Simulation summary

According to r2SCAN+rVV10, the Wulff shape of brookite (Pbca) TiO2 (long axis a, bare, built from the faces (001), (010), (100), (111), (210)) (remark: not checked against measurements) has an area share of the (210) faces of 33 %, an area share of the (111) faces of 51 %, an area share of the (001) faces of 5 %, an area share of the (010) faces of 6 % and an area share of the (100) faces of 4 %.
According to r2SCAN+rVV10, the Wulff shape of antipolar orthorhombic (Pbca) Hf0.5Zr0.5O2 (long axis a, with water at a chemical potential of -1.0 eV from a free molecule's energy at 0 K, built from the faces (001), (010), (011), (100), (201), (210), (211)) (remark: not checked against measurements) has an area share of the (210) faces of 0.0 %.